Computed values

According to HSE06 ΔSCF on r2SCAN+rVV10 geometries, a surface Hf atom (bonded to 6 O, and to 2 O of the adsorbate; 1.6 Å below the adsorbate-free surface's top heavy atom) beside the adsorbed product of the step O-Hf(NEtMe)3* + O3 → O-Hf(NEtMe)2(NMeCHMe-OOOH)* (earlier: Hf(NEtMe)4 binds at O-H and loses NEtMe as HNEtMe) on hydroxylated m-HfO2(-111) with terminal and bridging OH coverages of 2.3 and 2.3 nm⁻² (areal coverage of 0.76 per square nanometer) (remark: its lab check passed, but had no case like this; the product may have lower forms; less sure for a transition metal in a compound) has a binding energy offset of the hafnium 4f7/2 photoemission peak from the substrate's own peak of 0.33 eV.